Pb$_4$SSe$_2$Te (I$\bar{4}$2m) by r2SCAN -> electron effective mass 0.46 electron masses
PbMg2Se2Te (P3m1) by LDA -> electron effective mass 0.24 electron masses
MgCd2Te3 (C2), +4.5% shear strain between [100] and [010] by PBEsol -> electron effective mass 0.07 electron masses
C$_{16}$H$_4$I$_4$N$_4$ (P$\bar{1}$) by MVS (remark: doubtful) -> electron effective mass 4.72 electron masses
AsLuO$_6$Sr$_2$ (C2/m) by WC -> electron effective mass 0.38 electron masses
C$_3$H$_6$N$_8$ (P$\bar{1}$) by r2SCAN+D3(BJ) (remark: doubtful) -> electron effective mass 4.17 electron masses
S$_2$Sb (C2/m), +3% (001) biaxial strain by rev-vdW-DF2 -> electron effective mass 0.48 electron masses
RbSe$_4$TlY$_2$ (P$\bar{6}$m2), (11$\bar{2}$0) in-plane biaxial strain of +2%, no out-of-plane cell relaxation by PBEsol (remark: doubtful) -> electron effective mass 0.68 electron masses
CCl3F3Si (C2/m), at 3 GPa by rVV10 -> electron effective mass 1.83 electron masses
Tl2PbZn2S4 (C2/m), on the lattice of Cs2PbZn2S4 by r2SCAN -> electron effective mass 0.31 electron masses
Cs$_2$F$_6$LiRh (Fm$\bar{3}$m) by HSE06 -> electron effective mass 2.27 electron masses
Br$_6$Cs$_2$FeNa (Fm$\bar{3}$m) by mBEEF (remark: not the ground state; doubtful) -> electron effective mass 4.31 electron masses
ordered HfSe$_{2.5}$S$_{0.5}$ (Pm) by GAM -> electron effective mass 0.43 electron masses
Ba3SrNi4O8 (Imm2), +1% uniaxial strain along [001] by PBEsol (remark: doubtful: the gap is so narrow that the bands may be inverted) -> electron effective mass 1.95 electron masses
YTaN2O (P4mm), at 10 GPa by HSE06 -> electron effective mass 0.23 electron masses
MgPb$_3$Se$_2$Te$_2$ (Cmmm) by r2SCAN (remark: doubtful) -> electron effective mass 0.16 electron masses